Calculated properties

At the r²SCAN level, Ru<sub>3</sub>Te<sub>8</sub> (No. 148) shows a bulk modulus B of 67 GPa.

According to r²SCAN+rVV10, AuCu<sub>7</sub> (No. 123) has a bulk modulus B of 170 GPa.

At the r²SCAN+rVV10 level, CuP<sub>2</sub> (copper diphosphide) (No. 14) shows a bulk modulus B of 103 GPa.

According to r²SCAN, CaLa<sub>3</sub>Pt<sub>2</sub> (No. 26) has a bulk modulus B of 51 GPa.

At the r²SCAN level, Ca<sub>7</sub>FeO<sub>48</sub>Ru<sub>16</sub> (No. 162) shows a bulk modulus B of 114 GPa.

According to r²SCAN+rVV10, Nb<sub>2</sub>Se<sub>9</sub> (No. 2) has a bulk modulus B of 21 GPa.

At the r²SCAN+rVV10 level, Au<sub>2</sub>Sc<sub>2</sub>Sn (No. 127) shows a bulk modulus B of 110 GPa.

According to PBEsol, N<sub>4</sub>Sc<sub>5</sub>Zr (No. 8) has a bulk modulus B of 149 GPa.

At the r²SCAN level, Co<sub>2</sub>Fe<sub>3</sub> (No. 139) shows a bulk modulus B of 196 GPa.

At the r²SCAN+rVV10 level, GeI2Cl (C2/m) shows a bulk modulus B of 8 GPa.

According to r²SCAN+rVV10, AgCuGeSe<sub>4</sub>Zn (No. 82) has a bulk modulus B of 65 GPa.

At the r²SCAN level, GaOsSc<sub>2</sub> (No. 123) shows a bulk modulus B of 121 GPa.

At the r²SCAN level, Mo<sub>3</sub>Si<sub>3</sub>W<sub>2</sub> (No. 72) shows a bulk modulus B of 270 GPa.

According to r²SCAN+U+rVV10, CuC<sub>2</sub>S<sub>2</sub>O<sub>6</sub>F<sub>6</sub> (copper(II) trifluoromethanesulfonate) (No. 2) has a bulk modulus B of 21 GPa.

According to r²SCAN, GaInO<sub>7</sub>Zn<sub>4</sub> (No. 194) has a bulk modulus B of 164 GPa.

At the r²SCAN level, stannite-type CuInSe<sub>4</sub>Zn<sub>2</sub> shows a bulk modulus B of 63 GPa.

At the r²SCAN level, Ge<sub>3</sub>Ni<sub>2</sub>Sc (No. 139) shows a bulk modulus B of 127 GPa.

At the r²SCAN level, HfNiSi<sub>2</sub> (No. 129) shows a bulk modulus B of 147 GPa.

At the r²SCAN level, La3Ge2Si2 (C2/m) shows a bulk modulus B of 71 GPa.

At the r²SCAN level, GaGe<sub>3</sub>Pd<sub>4</sub> (No. 8) shows a bulk modulus B of 130 GPa.

According to r²SCAN, Ce2Ni2Zn (Immm) has a bulk modulus B of 69 GPa.

According to r²SCAN, BSc<sub>4</sub>Se<sub>3</sub> (No. 166) has a bulk modulus B of 81 GPa.

At the r²SCAN level, Cu<sub>6</sub>GeSn (No. 25) shows a bulk modulus B of 133 GPa.

At the r²SCAN level, ZrSiO4 (F-43m) shows a bulk modulus B of 110 GPa. When ZrSiO4 (zircon, I41/amd) is measured, the bulk modulus is 223.9 GPa (298 K, adiabatic).